r2SCAN+rVV10 run on hydroxylated monoclinic HfO2 (-111) facet with 2.3 terminal OH and 2.3 μ-OH groups per nm², N atom (bonded to 2 C and Si; one of 2 alike) of intact adsorbed SiH(NMe2)3, surface coverage 0.76 nm⁻² finished: minimum N–C bond length = 1.45 Å, maximum N–C bond length = 1.46 Å, d(N–Si) = 1.71 Å, z coordinate relative to the highest non-hydrogen atom of the slab without adsorbate = 2.5 Å
r2SCAN+rVV10 run on amorphous SiO2 surface with OH at an areal density of 4.1 nm⁻², N atom (in a molecule with no bond to the surface; bonded to 2 C and Si; accepting an H bond from O) of intact adsorbed trimethyl(pyrrolidino)silane, surface coverage 0.69 nm⁻² (remark: one small patch, and a learned potential made the glass; the surface is metastable, as it has a lower form; at best metastable, as a reacted form is lower) finished: minimum N–C bond length = 1.49 Å, maximum N–C bond length = 1.50 Å, d(N–Si) = 1.77 Å, length of the hydrogen bond accepted from oxygen, measured between H and the acceptor = 1.51 Å, z coordinate relative to the highest non-hydrogen atom of the slab without adsorbate = 0.6 Å
r2SCAN+rVV10 run on bare Rh(111), N atom (bonded to 2 C and Sn; one of 2 alike) of intact adsorbed Sn(NMe2)4, coverage 1.01 per nm² (remark: partly dissociated, with a bond stretched by over 18%; at best metastable, as a reacted form is lower) finished: minimum N–C bond length = 1.44 Å, maximum N–C bond length = 1.45 Å, d(N–Sn) = 2.07 Å, z coordinate relative to the highest non-hydrogen atom of the slab without adsorbate = 3.8 Å
r2SCAN+rVV10 run on Ru(0001), with a quarter layer of O in hcp hollows (2×2), N atom (in C2H6N; bonded to 2 C, and to 2 Ru of the surface) of the adsorbed product of the step Hf(NMe2)4 → Hf(NMe2)3* + NMe2*, coverage 0.99 per nm² (remark: the product may have lower forms) finished: minimum N–C bond length = 1.46 Å, maximum N–C bond length = 1.47 Å, distance from N to the nearest surface Ru atom = 2.09 Å, maximum N–Ru bond distance to the substrate = 2.11 Å, z coordinate relative to the highest non-hydrogen atom of the slab without adsorbate = 0.6 Å
r2SCAN+rVV10 run on hydroxylated anatase TiO2(001), with 4.7 terminal OH per nm², N atom (in C4H13N2OTi; bonded to 2 C and Ti; one of 2 alike) of the adsorbed product of the step O-Ti(NMe2)3* + H2O → O-Ti(NMe2)2(OH)* + HNMe2 (earlier: Ti(NMe2)4 binds at O-H and loses NMe2 as HNMe2), coverage 0.78 per nm² (remark: the real surface's full reconstruction is left out; the product may have lower forms) finished: minimum N–C bond length = 1.44 Å, maximum N–C bond length = 1.45 Å, d(N–Ti) = 1.90 Å, z coordinate relative to the highest non-hydrogen atom of the slab without adsorbate = 2.8 Å
r2SCAN+rVV10 run on β-Si3N4 (0001) surface without adsorbates, N atom (bonded to 2 C, and to Si of the surface) of intact adsorbed pyridine, surface coverage 0.67 nm⁻² (remark: the surface is metastable, as it has a lower form) finished: minimum N–C bond length = 1.44 Å, maximum N–C bond length = 1.48 Å, distance from adsorbate N to the bonded surface Si atom = 1.75 Å, z coordinate relative to the highest non-hydrogen atom of the slab without adsorbate = 0.9 Å
r2SCAN+rVV10 run on clean RuAl(110), N atom (in C4H11NSi; bonded to 2 C and Si, and to Al of the surface) of reacted SiH3(NEt2) (split into C4H11NSi (on Al and Ru) and 2 × H (on Ru)), surface coverage 1.00 nm⁻² (remark: other products may be lower) finished: minimum N–C bond length = 1.47 Å, maximum N–C bond length = 1.49 Å, d(N–Si) = 1.85 Å, distance from adsorbate N to the bonded surface Al atom = 2.15 Å, z coordinate relative to the highest non-hydrogen atom of the slab without adsorbate = 2.3 Å